ScLaSrO4 (Cmc21), positive charge carriers (holes) by r²SCAN + spin-orbit coupling → thermoelectric power at 600 K and a carrier density of 1e+18 cm⁻³ 740 μV/K, thermoelectric power at 600 K and a carrier density of 1e+19 cm⁻³ 541 μV/K, thermoelectric power at 600 K and a carrier density of 1e+20 cm⁻³ 346 μV/K, thermoelectric power at 600 K and a carrier density of 1e+21 cm⁻³ 172 μV/K
SnScAgS4 (Imma), positive charge carriers (holes) by HSE06 + spin-orbit coupling → thermoelectric power at 600 K and a carrier density of 1e+18 cm⁻³ 664 μV/K, thermoelectric power at 600 K and a carrier density of 1e+19 cm⁻³ 467 μV/K, thermoelectric power at 600 K and a carrier density of 1e+20 cm⁻³ 276 μV/K, thermoelectric power at 600 K and a carrier density of 1e+21 cm⁻³ 120 μV/K
zirconium silicate (I41/amd), conduction electrons by HSE06 + spin-orbit coupling → thermoelectric power at 600 K and a carrier density of 1e+18 cm⁻³ -830 μV/K, thermoelectric power at 600 K and a carrier density of 1e+19 cm⁻³ -632 μV/K, thermoelectric power at 600 K and a carrier density of 1e+20 cm⁻³ -433 μV/K, thermoelectric power at 600 K and a carrier density of 1e+21 cm⁻³ -235 μV/K
CdAg2SiTe3Se (Cm), positive charge carriers (holes) by r²SCAN + spin-orbit coupling (remark: The undoped crystal's own electrons and holes change the coefficient by 10 μV/K or more up to 10¹⁸ per cm³ at 600 K and up to 10¹⁹ at 900 K, and the second set's often at heavier doping and lower temperature too. Those values hang on the gap, and on giving electrons and holes the same relaxation time. r2SCAN usually makes a gap too narrow. HSE06 gives these bands a gap of 1.01 eV) → thermoelectric power at 600 K and a carrier density of 1e+18 cm⁻³ 592 μV/K, thermoelectric power at 600 K and a carrier density of 1e+19 cm⁻³ 409 μV/K, thermoelectric power at 600 K and a carrier density of 1e+20 cm⁻³ 235 μV/K, thermoelectric power at 600 K and a carrier density of 1e+21 cm⁻³ 100 μV/K
double perovskite TaScBa2O6, conduction electrons by r²SCAN + spin-orbit coupling → thermoelectric power at 600 K and a carrier density of 1e+18 cm⁻³ -660 μV/K, thermoelectric power at 600 K and a carrier density of 1e+19 cm⁻³ -462 μV/K, thermoelectric power at 600 K and a carrier density of 1e+20 cm⁻³ -273 μV/K, thermoelectric power at 600 K and a carrier density of 1e+21 cm⁻³ -122 μV/K
CaHAsO4·2H2O (Cc), conduction electrons by r²SCAN + spin-orbit coupling → thermoelectric power at 600 K and a carrier density of 1e+18 cm⁻³ -502 μV/K, thermoelectric power at 600 K and a carrier density of 1e+19 cm⁻³ -307 μV/K, thermoelectric power at 600 K and a carrier density of 1e+20 cm⁻³ -131 μV/K
CuSmBaS3 (Cmcm), positive charge carriers (holes) by r²SCAN + spin-orbit coupling → thermoelectric power at 600 K and a carrier density of 1e+18 cm⁻³ 669 μV/K, thermoelectric power at 600 K and a carrier density of 1e+19 cm⁻³ 471 μV/K, thermoelectric power at 600 K and a carrier density of 1e+20 cm⁻³ 283 μV/K, thermoelectric power at 600 K and a carrier density of 1e+21 cm⁻³ 126 μV/K
WY6O12 (R-3), positive charge carriers (holes) by HSE06 + spin-orbit coupling → thermoelectric power at 600 K and a carrier density of 1e+18 cm⁻³ 825 μV/K, thermoelectric power at 600 K and a carrier density of 1e+19 cm⁻³ 627 μV/K, thermoelectric power at 600 K and a carrier density of 1e+20 cm⁻³ 428 μV/K, thermoelectric power at 600 K and a carrier density of 1e+21 cm⁻³ 230 μV/K
Ge2As2Se5 (P-3m1), positive charge carriers (holes) by r²SCAN + spin-orbit coupling (remark: The undoped crystal's own electrons and holes change the coefficient by 10 μV/K or more up to 10¹⁹ per cm³ at 600 K and up to 10¹⁹ at 900 K, and the second set's often at heavier doping and lower temperature too. Those values hang on the gap, and on giving electrons and holes the same relaxation time. r2SCAN usually makes a gap too narrow. HSE06 gives these bands a gap of 0.70 eV) → thermoelectric power at 600 K and a carrier density of 1e+18 cm⁻³ 296 μV/K, thermoelectric power at 600 K and a carrier density of 1e+19 cm⁻³ 454 μV/K, thermoelectric power at 600 K and a carrier density of 1e+20 cm⁻³ 271 μV/K, thermoelectric power at 600 K and a carrier density of 1e+21 cm⁻³ 103 μV/K
CaBa2C6O6N6 (R-3), positive charge carriers (holes) by r²SCAN + spin-orbit coupling (remark: The holes are so heavy that they may hop rather than move in bands, which the calculation assumes) → thermoelectric power at 600 K and a carrier density of 1e+18 cm⁻³ 820 μV/K, thermoelectric power at 600 K and a carrier density of 1e+19 cm⁻³ 622 μV/K, thermoelectric power at 600 K and a carrier density of 1e+20 cm⁻³ 423 μV/K, thermoelectric power at 600 K and a carrier density of 1e+21 cm⁻³ 224 μV/K
vanadium diphosphide (C2/m), conduction electrons by r²SCAN + spin-orbit coupling (remark: The undoped crystal's own electrons and holes change the coefficient by 10 μV/K or more up to 10²⁰ per cm³ at 300 K, up to 10²¹ at 600 K and up to 10²¹ at 900 K, and the second set's often at heavier doping and lower temperature too. Those values hang on the overlap, and on giving electrons and holes the same relaxation time. r2SCAN can close a real gap. HSE06 gives these bands no gap) → thermoelectric power at 600 K and a carrier density of 1e+18 cm⁻³ -10 μV/K, thermoelectric power at 600 K and a carrier density of 1e+19 cm⁻³ -11 μV/K, thermoelectric power at 600 K and a carrier density of 1e+20 cm⁻³ -19 μV/K, thermoelectric power at 600 K and a carrier density of 1e+21 cm⁻³ -59 μV/K
scandia (R-3c), positive charge carriers (holes) by r²SCAN + spin-orbit coupling (remark: The holes are so heavy that they may hop rather than move in bands, which the calculation assumes) → thermoelectric power at 600 K and a carrier density of 1e+18 cm⁻³ 898 μV/K, thermoelectric power at 600 K and a carrier density of 1e+19 cm⁻³ 699 μV/K, thermoelectric power at 600 K and a carrier density of 1e+20 cm⁻³ 501 μV/K, thermoelectric power at 600 K and a carrier density of 1e+21 cm⁻³ 304 μV/K